Computed values

compound	system	method	remark	result
an O vacancy holding one H in amorphous Ga-Zn oxide (Ga:Zn = 2:1)	mean over 8 sites with 3 Ga around the site	HSE06 hybrid DFT	a learned potential made the glass; not checked against measurements	lowest single-hop barrier (charge +1, from H on metal to a hydroxyl) 1.41 eV; lowest single-hop barrier (charge +1, H moves among the metals) 1.86 eV
single H2 molecule in an interstitial position in amorphous InGaZnO4 cooled from the melt at 270 K/ps	void-adjacent site average	HSE06 hybrid DFT	a learned potential made the glass; not checked against measurements	lowest single-hop barrier (charge 0, H2 moves to another place) 0.68 eV; lowest single-hop barrier (charge 0, from H2 to one H on metal and a hydroxyl) 0.48 eV
hydrogen interstitial defect in amorphous In-Ga-Zn oxide of metal composition In:Ga:Zn = 3:1:2	averaged over 3 sites, each with 2 In neighbours	HSE06 hybrid DFT	a learned potential made the glass; not checked against measurements; in r2SCAN it would probably ionise first at some sites	lowest single-hop barrier (charge -1, H moves among the metals) 1.14 eV
amorphous Ga2O3 containing one interstitial H2 molecule	void-adjacent site average	HISS	a learned potential made the glass; not checked against measurements	lowest single-hop barrier (charge 0, from H2 to one H on metal and a hydroxyl) 0.97 eV; lowest single-hop barrier (charge 0, H2 moves to another place) 1.40 eV
V_O-2H complex in a-InGaZnO with In:Ga:Zn = 2:1:2	averaged over sites	HSE06 hybrid DFT	a learned potential made the glass; not checked against measurements; a larger cell would probably lower r2SCAN's barrier at some sites	lowest single-hop barrier (charge 0, from two H on metals to one H on metal and a hydroxyl) 1.26 eV; lowest single-hop barrier (charge 0, from two H on metals to H2) 1.59 eV
interstitial H in amorphous In-Ga-Zn oxide (In:Ga:Zn = 2:1:1)	mean over sites	HISS	a learned potential made the glass; not checked against measurements	lowest single-hop barrier (charge +1, the proton moves to another O) 0.77 eV
an O vacancy holding two H in amorphous In-Ga-Zn oxide (In:Ga:Zn = 4:1:1)	mean over sites	HISS	a learned potential made the glass; not checked against measurements; in r2SCAN it would probably ionise first at some sites; a larger cell would probably lower r2SCAN's barrier at most sites	lowest single-hop barrier (charge 0, from two H on metals to H2) 1.64 eV
hydrogen interstitial defect in amorphous In-Ga-Zn oxide of metal composition In:Ga:Zn = 2:2:1	averaged over sites	HSE06 (relaxed in HSE06)	a learned potential made the glass; not checked against measurements	lowest single-hop barrier (charge +1, the proton moves to another O) 0.68 eV
interstitial H in amorphous Ga-Zn oxide (Ga:Zn = 1:2)	mean over sites	DD-PBE0	a learned potential made the glass; not checked against measurements	lowest single-hop barrier (charge +1, the proton moves to another O) 0.64 eV
V_O-2H complex in a-InGaZnO with In:Ga:Zn = 10:1:1	averaged over sites	HISS	a learned potential made the glass; not checked against measurements; in r2SCAN it would probably ionise first at some sites; a larger cell would probably lower r2SCAN's barrier at most sites	lowest single-hop barrier (charge 0, from two H on metals to one H on metal and a hydroxyl) 1.68 eV
O vacancy occupied by a single H atom in amorphous In-Ga-Zn-O (In:Ga:Zn = 1:4:1)	averaged over sites	HSE06 (relaxed in HSE06)	a learned potential made the glass; not checked against measurements	lowest single-hop barrier (charge +1, from H on metal to a hydroxyl) 1.33 eV; lowest single-hop barrier (charge +1, H moves among the metals) 2.00 eV
O-vacancy defect in an a-Ga-Zn-O film composition of Ga:Zn = 5:1 (atomic)	averaged over sites	HSE06 (relaxed in HSE06)	a learned potential made the glass; not checked against measurements	lowest single-hop barrier (charge +2, the vacancy moves) 0.74 eV
an O vacancy holding two H in amorphous In-Ga-Zn oxide (In:Ga:Zn = 1:1:2)	mean over sites	HISS	a learned potential made the glass; not checked against measurements; in r2SCAN it would probably ionise first at some sites	lowest single-hop barrier (charge 0, H moves among the metals) 1.03 eV; lowest single-hop barrier (charge 0, from two H on metals to H2) 1.47 eV; lowest single-hop barrier (charge 0, from two H on metals to one H on metal and a hydroxyl) 1.32 eV
interstitial hydrogen in amorphous indium zinc oxide (In:Zn = 1:2)	averaged over sites	HSE06 (relaxed in HSE06)	a learned potential made the glass; not checked against measurements; in r2SCAN it would probably ionise first at some sites; a larger cell would probably lower r2SCAN's barrier at some sites	lowest single-hop barrier (charge -1, H moves among the metals) 0.71 eV
V_O+2H complex in a-InZnO (In:Zn = 1:3)	averaged over sites	HISS	a learned potential made the glass; not checked against measurements	lowest single-hop barrier (charge 0, H moves among the metals) 0.60 eV
an O vacancy holding one H in amorphous Ga-Zn oxide (Ga:Zn = 1:5)	mean over sites	r2SCAN meta-GGA	a learned potential made the glass; not checked against measurements	lowest single-hop barrier (charge +1, from H on metal to a hydroxyl) 1.28 eV; lowest single-hop barrier (charge +1, H moves among the metals) 1.46 eV